Calculated properties

Within GGA-PBE, F substituting for O (4-fold site) in Li2GeO3 (Cmc21) (1 in 18) is found to have a M_tot per cell of 1 μB and a maximum local spin moment of 0.135 μB.
Rh₂Sn (Pnma) was studied in SevenNet-l3i5 (machine-learned potential), where its formation energy per atom equals -0.39 eV/atom.
The Ge_Si defect (next to 4 Si and 4 Zr) in C49 zirconium disilicide (x_Ge = 25%) was studied in r²SCAN, where its unit cell dimension a equals 3.720 Å, its b-axis length equals 14.96 Å, its unit-cell edge length c equals 3.694 Å, its average distance from the impurity site to the 8 nearest atoms equals 2.740 Å and its relative change in mean atomic volume equals 2.241 %.
Within HSE, a two-dimensional (2D) nanosheet of ordered GeS₀.₅Se₀.₅ is found to have a CBM depth below vacuum of 3.06 eV.